Q: What does HSE06 hybrid DFT give for MnCrB2 (space group I-4m2) (1/1 superlattice)?
A: The calculated energy band gap is 0.00 eV.

Q: What does DFT-LDA give for Ti2CdAu (space group P4mm) (1 + 1 superlattice) (remark: doubtful: it includes the strain energy of another functional's geometry)?
A: The ΔHf is -0.27 eV per atom.